{"formula": "wurtzite GaN", "sg": "P63mc", "case": "Al on Ga's site next to Mn on Ga's site, charge -1, spin 5/2, about C1 symmetry, nucleus: Mn with 4 N at 2.07 to 2.08 Å, part of the defect and with the most spin", "xc": "PBEsol on HSE06 geometries", "remark": "transition-metal guests' couplings missed their lab check; the orbital term is left out, and may be large", "isotropic ⁵⁵Mn hyperfine coupling a [MHz]": -86.1, "axial ⁵⁵Mn hyperfine coupling b (A∥ = a + 2b) [MHz]": 0.42}
{"formula": "protolytic elimination of HCl from BCl2OH + H2O to form BCl(OH)2 in the gas phase", "xc": "CCSD(T)//ωB97X-D3(BJ)", "remark": "the same calculation in ωB97M-V missed its lab check on activation energies", "activation enthalpy at 298 K (from separated reactants, singlet path) [kJ/mol]": 50.4}
{"formula": "hydroxylated α-cristobalite SiO2(101) with 4.9 single silanols per nm²", "case": "reaction O-Sc(C5H5)2* + O3 → O-Sc(C5H5)(C5H5O3)* (oxidant's insertion; following O-H* + ScCp3 → O-Sc(C5H5)2* + CpH; the grafted Sc is bonded to one O and one OH of the surface), surface supercell of 1.63 nm²", "xc": "r2SCAN+rVV10", "zero-point correction to the activation barrier (from the adsorbed state) [eV]": 0.00, "zero-point correction to the transition-state energy (relative to the separated reactants) [eV]": 0.05, "zero-point correction to the adsorption energy before reaction [eV]": 0.05, "zero-point correction to the reaction energy (from the separated reactants to the product) [eV]": 0.12}
{"formula": "the reaction NiCp(NO)* → Ni(NO)* + (Cp)* on Si-terminated NiSi2(111) precovered with 5.2 I per nm²", "case": "1.15 nm² cell", "xc": "harmonic transition-state theory on RPBE//rev-vdW-DF2", "remark": "may be too fast, as any rise to the separated fragments isn't counted", "log10 of the reaction probability per collision from the gas (300 °C, if the layer doesn't block it)": -23.3}
{"formula": "Pt2Al3", "sg": "P-3m1, no. 164", "case": "isolated [2-1-10] nanowire with a diameter of 0.98 nm, made, modeled as a periodic Al12Pt8 cell of 20 atoms", "xc": "RPBE on rescaled r2SCAN geometries", "remark": "partly reconstructed from the ideal cut", "density of states at the Fermi level [states/(eV atom)]": 0.447}
{"formula": "Ta–O bond cleavage in TaO(OH)2-OTaO(OH)2 (Ta2O5 cluster model) by HO2⁻ in aqueous solution with the anion's O–O bond left intact", "case": "plus 3 explicit H2O, etchant conc. 1 M, route beginning with attachment of the incoming group to the metal", "xc": "r2SCAN-D4/SMD//B3LYP-D4", "remark": "this method missed its lab check; no saddle was found, so a constrained structure stands in for it; includes the metal's uptake of water; the metal may hold too few waters; forms with a further bridge, which can be much lower, were left out", "Gibbs energy of the fifth transition state relative to the separated reactants (Ta-O breaks, 25 °C) [kJ/mol]": -109.7}
{"formula": "amorphous In-Zn oxide (In:Zn = 1:2)", "case": "Zn atom (bonded to 4 O; 2.62 Å from the defect) at interstitial H (charge +1; as a hydroxyl; nearest metals Zn at 2.5 Å, In at 2.6 Å, Zn at 2.6 Å, Zn at 2.6 Å and In at 3.0 Å)", "xc": "r2SCAN", "remark": "not checked against measurements; a learned potential made the glass; includes a lasting rearrangement of the glass; without the cell's charged background, about 0.2 eV higher per unit of positive charge; with the core hole its sign may differ", "initial-state Zn 1s binding-energy shift (relative to its element's mean in the defect-free film) [eV]": -0.20, "initial-state Zn 1s binding-energy shift (relative to the same atom without the defect) [eV]": -0.16}
{"formula": "amorphous InGaZnO4 of low density (5.24 g/cm³)", "case": "O atom (bonded to 1 In, 1 Ga and 1 Zn; 3.87 Å from the defect) at interstitial H (charge -1; as a hydroxyl; nearest metals Zn at 2.5 Å, Zn at 2.6 Å, In at 2.8 Å, Ga at 2.9 Å and Zn at 3.1 Å)", "xc": "r2SCAN", "remark": "such values missed their lab check; a learned potential made the glass; the structure isn't a minimum in HSE06; metals trap two of the electrons, and in HSE06 such forms are almost never as stable as charge +1", "quadrupole coupling C_Q of ¹⁷O [MHz]": 3.98, "field-gradient asymmetry η": 0.25}
{"formula": "the reaction Al(CH3)I2* → Al(CH3)I* + I* on Al/Cu-terminated θ-CuAl2(101)", "xc": "harmonic transition-state theory on r2SCAN+rVV10//rev-vdW-DF2", "remark": "the same calculation in rev-vdW-DF2 missed its lab check on barriers; the saddle has no imaginary mode on a rigid slab; the saddle is mainly another motion than the bond's breaking", "log10 of the forward rate constant in s⁻¹ (200 °C)": 12.2, "log10 of the forward rate constant in s⁻¹ (300 °C)": 12.2, "log10 of the forward rate constant in s⁻¹ (400 °C)": 12.2, "log10 of the backward rate constant in s⁻¹ (300 °C, per site at unit coverages)": 9.7, "log10 of the reaction probability per collision from the gas (300 °C)": 0.0}
{"formula": "MoN", "sg": "Pnma", "case": "Cr migration by the interstitial mechanism, axes b < c < a", "xc": "r2SCAN", "remark": "not checked against measurements; the perfect host can distort, which makes this less sure", "migration barrier (along [010]) [eV]": 3.41, "upper bound on the migration barrier (within the (001) plane) [eV]": 3.58, "upper bound on the migration barrier (in all three dimensions) [eV]": 3.90, "solution energy at the highest saddle (against bulk Cr) [eV]": 8.23}
{"formula": "β-Si3N4", "case": "B–Hf defect pair (B_Si–Hf_Si), charge -1, atom: B with 4 N at 1.52 to 1.77 Å, part of the defect", "xc": "HSE06 ΔSCF on r2SCAN geometries", "remark": "such values missed their lab check, which had only other elements", "core-level B 1s binding-energy shift (relative to B on Si's site at charge -1) [eV]": -0.01}
{"formula": "c-BN", "case": "Pt interstitial defect (Pt_i)", "xc": "HSE06", "remark": "a lower state may be missing; the guest may have taken a host atom's site; not converged with the cell's size; spin-orbit coupling matters here, and is left out; less sure for a partly filled d or f shell; the host's gap may be too narrow; this method missed its lab check", "transition level above valence band (+2/+1) [eV]": 1.75, "transition level below conduction band (+2/+1) [eV]": 4.04, "transition level above valence band (+1/0) [eV]": 2.65, "transition level below conduction band (+1/0) [eV]": 3.14, "transition level above valence band (0/-1) [eV]": 3.61, "transition level below conduction band (0/-1) [eV]": 2.18}
{"formula": "Ni in the symmetric tilt Σ3(111)/[1-10] GB of fcc Al", "case": "most stable site, solute coverage of 1 atom per 0.83 nm²", "xc": "r2SCAN", "remark": "may depend on the cell's size", "shortest Ni-Al distance from the solute [Å]": 2.74, "Bader charge of the Ni solute [e]": -1.13, "Voronoi volume of the Ni solute [Å³]": 14.8}
{"formula": "In-Ga-O in the amorphous phase (In:Ga at. ratio 2:1)", "case": "Ga atom (bonded to 4 O at 1.78 to 1.87 Å), pristine, quenched model 8", "xc": "r2SCAN with semicore states", "remark": "such values missed their lab check; a learned potential made the glass; the sign means little, as η is near 1", "quadrupole coupling C_Q of ⁷¹Ga [MHz]": 16.0}
{"formula": "reaction Zr(MeCp)* → Zr(cyclo[C(CH2)CHCHCHCH])* + H* on Al-terminated D023-ZrAl3(110)", "xc": "r2SCAN+rVV10//rev-vdW-DF2", "remark": "this method puts whole depositions too far uphill", "reaction energy (each species adsorbed separately) [eV]": 0.26}
{"formula": "a-In–Ga–Zn–O with cation ratio In:Ga:Zn = 1:4:1", "case": "In atom (with a share of the trapped electrons; neighbours O at 2.08, 2.11, 2.26 and 2.34 Å; nearest metal Ga at 2.62 Å; 5.64 Å from the defect) at interstitial H (charge -1; as a hydroxyl; nearest metals Zn at 2.4 Å, Ga at 2.4 Å, Ga at 2.4 Å, Ga at 2.5 Å and Ga at 2.7 Å)", "xc": "HSE06 on r2SCAN geometries", "remark": "such values missed their lab check, which had only other elements; a learned potential made the glass; metals trap two of the electrons, and in HSE06 such forms are almost never as stable as charge +1; includes a lasting rearrangement of the glass", "quadrupole coupling C_Q of ¹¹⁵In [MHz]": -340, "field-gradient asymmetry η": 0.77}
{"formula": "shorted capacitor of polar (Pca21) Hf0.5Zr0.5O2 (001) on Ti-ended TiN(111) and under Al(111)", "case": "8 cation planes thick, ordered alloy, rock-salt TiN and fcc Al strained to fit the film, abrupt single-domain model, polarization counted from cubic fluorite, polarized toward the top interface", "xc": "TASK on r2SCAN+rVV10 geometries", "remark": "the same calculation in HSE06 missed its lab check; the top electrode is strained by up to 6.9%; an electrode reconstructed", "electron barrier (interface that the polarization points away from) [eV]": 1.31, "electron barrier (interface that the polarization points toward) [eV]": 2.10, "hole barrier (interface that the polarization points away from) [eV]": 4.04, "hole barrier (interface that the polarization points toward) [eV]": 3.26}
{"formula": "reaction Rh(MeCp)(chd)* → Rh(cyclo[CH2CHCHCHCHCH])(MeCp)* + H* on Rh(111) precovered with 7.6 O per nm²", "case": "1.57 nm² cell, chd: 1,3-cyclohexadiene", "xc": "harmonic transition-state theory on RPBE//rev-vdW-DF2", "remark": "includes a transfer of charge that depends on the cell, and is probably overstated; the layer has a lower arrangement that the search missed; the layer rearranges into a higher form than its reference, and a lower one may exist; the search may have missed a lower arrangement of the layer; may be too fast, as any rise to the separated fragments isn't counted", "log10 of the forward rate constant in s⁻¹ (200 °C)": 4.4, "log10 of the forward rate constant in s⁻¹ (300 °C)": 5.8, "log10 of the forward rate constant in s⁻¹ (400 °C)": 6.8}
{"formula": "aqueous complexation of [Hf(OH)2(H2O)6]²⁺ by C6H6O2 yielding [Hf(C6H4O2)(H2O)6]²⁺ + 2 H2O", "case": "ligand, in any protonation state: catecholate", "xc": "ωB97M-V/SMD//B3LYP-D4 with no outer waters", "remark": "not checked against measurements, and ωB97M-V/SMD's mean absolute error on binding constants is 9.3 log units", "log10 of the equilibrium constant at 25 °C": 4.8, "standard Gibbs energy of reaction at 25 °C [kJ/mol]": -27.6}
{"formula": "amorphous Nb2O5", "case": "one H2O molecule, at one cell's bottleneck, in a ring of 8 Nb and 8 O atoms, centred 2.13 Å from the nearest atom of the undisturbed glass, closest contact H to O 1.68 Å", "xc": "r2SCAN+rVV10", "remark": "not checked against measurements; a learned potential made the glass; for the intact gas, which may also react with the glass; the energy may include a settling of the glass; a lower path may be missing", "barrier to permeation (highest point of the easiest path through the glass, relative to the free gas) [eV]": 0.06, "barrier to diffusion (highest point of the easiest path through the glass, relative to the lowest site) [eV]": 1.54, "zero-point correction to the barrier to permeation [eV]": 0.10}
{"formula": "the reaction ScCp3(g) + SiH3N(CH3)2(g) → ScSi(s) + 3 CpH(g) + CH3NCH2(g) + 1/2 H2(g)", "xc": "rev-vdW-DF2", "remark": "this method missed its lab check, putting depositions too far uphill", "electronic reaction energy [eV]": 2.86, "reaction free energy with each gas at 1 bar (200 °C) [eV]": 0.93, "reaction free energy with each gas at 1 bar (300 °C) [eV]": 0.55, "reaction free energy with each gas at 1 bar (400 °C) [eV]": 0.19}
{"formula": "bare β-Ga2O3(010)", "case": "surface Ga atom (bonded to 3 O, and to O of the adsorbate; level with the adsorbate-free surface's top heavy atom) beside the adsorbed product of the step H2O → OH* + H* (H2O dissociates at a bond to H), coverage 0.73 per nm²", "xc": "PBEsol ΔSCF on r2SCAN+rVV10 geometries", "remark": "its lab check passed, but had no case like this; the surface is metastable, as it has a lower form; its calibration, in a metal, may not carry over; the product may have lower forms", "core-level Ga 2p3/2 binding energy (from the vacuum level of the adsorbate-free surface, calibrated to one measured line) [eV]": 1123.13}
{"formula": "Ga-Zn-O in the amorphous phase (Ga:Zn at. ratio 5:1)", "case": "O atom (bonded to 3 Ga; 3.00 Å from the defect) at interstitial H (charge -1; as a hydroxyl; nearest metals Ga at 2.5 Å, Zn at 2.6 Å, Ga at 2.7 Å, Zn at 2.8 Å and Ga at 3.0 Å)", "xc": "LAK on r2SCAN geometries", "remark": "such values missed their lab check; a learned potential made the glass; metals trap two of the electrons", "quadrupole coupling C_Q of ¹⁷O [MHz]": 5.03}
{"formula": "β-Ga2O3 (C2/m) with Te on 4.17% of the Ga sites (1.6×10²¹ cm⁻³)", "case": "periodic array of neutral dopants, site beside 6 O, at the undoped r2SCAN lattice, site symmetry m, no spin-orbit coupling", "xc": "HSE06 on r2SCAN geometries", "remark": "not checked against measurements; another form is close in energy, and other methods may prefer it", "mean energy of the lowest minority-spin Te p level in the conduction band (above the valence band edge) [eV]": 5.62, "bottom of the lowest minority-spin Te p level in the conduction band (above the valence band edge) [eV]": 5.50, "top of the lowest minority-spin Te p level in the conduction band (above the valence band edge) [eV]": 5.73, "filling of the lowest minority-spin Te p level in the conduction band [%]": 0.0, "share on Te of the lowest minority-spin Te p level in the conduction band [%]": 45}
{"formula": "the aqueous cleavage of the Sn-O bond of Sn(OH)3-OSn(OH)3 (a cluster model of SnO2) by HF", "case": "6 further explicit waters, etchant at 1 mol/L, a path on which the metal first binds the new group", "xc": "ωB97M-V/C-PCM//B3LYP-D4", "remark": "this method missed its lab check; the change with temperature is unreliable; the vibrations don't confirm a saddle; the metal has fewer neighbors than in many solids, so may react far more easily than its film; the metal may hold too few waters; ωB97M-V's barriers on metals are below measured ones; forms with a further bridge, which can be much lower, were left out", "log10 of the Eyring rate per bond in s⁻¹ (80 °C, 1 mol/L of etchant)": 4.0}
{"formula": "interstitial H in amorphous In-W oxide (In:W = 14:1)", "case": "156-atom sample no. 1", "xc": "r2SCAN + transition-state theory", "remark": "a learned potential made the glass; the activation energy is too high, to judge by measurements on In-Ga-Zn oxides", "log10 of the defect's diffusivity in cm²/s (charge +1, at 100 °C)": -18.9, "log10 of the defect's diffusivity in cm²/s (charge +1, at 200 °C)": -15.3, "log10 of the defect's diffusivity in cm²/s (charge +1, at 300 °C)": -12.9}
{"formula": "Se on Si's site near the interface of pseudomorphic Si0.75Ge0.25 on Si(001)", "case": "depth 2.0 Å in Si (interface 1), site coordinated by 4 Si", "xc": "HISS", "remark": "one site in one model; the same calculation in HSE06 missed its lab check", "effective correlation energy U (charge +1) [eV]": 0.40}
{"formula": "gas-phase abstraction Cu(hfac)(vtms) + OH → Cu(Si(CH2)(CH3)2(CHCH2))(hfac) + H2O", "case": "hfac: hexafluoroacetylacetonate, vtms: vinyltrimethylsilane, SiC5H12", "xc": "ωB97X-D3(BJ)", "reaction entropy at 298 K and 1 bar [J/(mol K)]": 11.8, "zero-point contribution to the reaction enthalpy [kJ/mol]": 0.7}
{"formula": "monoclinic ZrO2", "sg": "P2_1/c, no. 14", "case": "Ni substitutional on Zr (Ni_Zr), charge +2, spin 1, about C1 symmetry, nucleus: Ni with 6 O at 1.84 to 2.00 Å, part of the defect, 1.92 Å from the atom with the most spin", "xc": "DD-PBE0 on HSE06 geometries", "remark": "not checked against measurements; a lower, rearranged state exists", "quadrupole coupling eQVzz/h of ⁶¹Ni [MHz]": 12.5}
{"formula": "monoclinic hafnia", "case": "technetium incorporated on the hafnium sublattice, charge +2, spin 1/2, about C1 symmetry, nucleus: Hf with 7 O at 2.04 to 2.25 Å, 3.42 Å from the atom with the most spin", "xc": "DD-PBE0 on HSE06 geometries", "net spin on the atom (in its Voronoi cell) [electrons]": 0.005}
{"formula": "a-In–Ga–Zn–O with cation ratio In:Ga:Zn = 1:3:2", "case": "O atom (bonded to 1 In and 2 Ga; 3.00 Å from the defect) at an O vacancy (charge 0; the missing O was bonded to 2 Ga and 1 Zn; nearest metals Ga at 1.5 Å, Ga at 1.6 Å, Zn at 1.9 Å, Ga at 3.5 Å and Zn at 3.5 Å)", "xc": "r2SCAN", "remark": "such values missed their lab check; a learned potential made the glass", "quadrupole coupling C_Q of ¹⁷O [MHz]": 5.60, "field-gradient asymmetry η": 0.05}
{"formula": "bilayer of WSiGeN4 (N-Si-N-W-N-Ge-N from the bottom) in AbBcBbA BaAcAaB stacking", "case": "atomic planes listed from the bottom, A/B/C for anions and a/b/c for cations", "xc": "optB86b-vdW", "remark": "not checked against measurements", "interlayer spacing between the facing atomic planes [Å]": 2.831, "electrostatic potential step (vacuum above minus below) [mV]": -1074.7, "interlayer shear mode of rigid layers [cm-1]": 19.6, "interlayer breathing mode of rigid layers [cm-1]": 27.3}